DFT results

a mean-field microkinetic model on optB88-vdW//rev-vdW-DF2 (worse than guessing on published processes) predicts that Co(CH2CHCH2)(CO)3/SiH4 thermal ALD of CoSi2 (Co(CH2CHCH2)(CO)3 dosed first) on Si-terminated CoSi2(111) (doses: 10 Pa for 2 s then 100 Pa for 10 s, with 5 s purges) (remark: this model missed its lab check; growth from the precursor alone may be false; the model has no sink for the precursor's carbon, so any that stays limits growth; no growth of CoSi2, with solid C favoured; that may be false, as this functional puts deposition too far uphill) has a net Co deposition per ALD cycle at 200 °C of 0.11 atoms/nm² and a net Si deposition per ALD cycle at 200 °C of 0.21 atoms/nm². a mean-field microkinetic model on rev-vdW-DF2 (worse than guessing on published processes) gives thermal ALD of CoSi on Co/Si-terminated CoSi(100) from Co(tmeda)Cl2, then SiH2I2 (doses: 10 Pa for 2 s then 100 Pa for 10 s, with 5 s purges, tmeda: tetramethylethylenediamine) (remark: this model missed its lab check; growth from the precursor alone may be false; the precursor already loosens a ligand as it lands; the model has no sink for the precursor's carbon, so any that stays limits growth; some by-products' volatility is assumed; whether it grows is reversed if a metal atom can join or leave the film with one halogen; by-products leave only because the model's crowding weakens their binding; unlimited, CVD-like growth from an endless supply of gas, off the film's composition, with solid C favoured; the amount may depend on the film's assumed reach) a net Co deposition per ALD cycle at 400 °C of 40 atoms/nm² and a net Si deposition per ALD cycle at 400 °C of 79 atoms/nm².